{"compound": "baddeleyite (ZrO₂)", "system": "complex formed by F on the O site and Hf on the Zr site, charge 0, spin 1/2, on the O site with 3 Zr at a mean 2.09 Å, about C1 symmetry, nucleus: Zr with 7 O at 2.04 to 2.28 Å, 3.37 Å from the atom with the most spin", "method": "PBEsol on HSE06 geometries", "remark": "hardly checked against measurements for such a metal; the orbital term is left out, and may be large; the isotropic part lacks core polarization", "⁹¹Zr anisotropic hyperfine coupling constant b (A∥ = a + 2b) [MHz]": -1.81}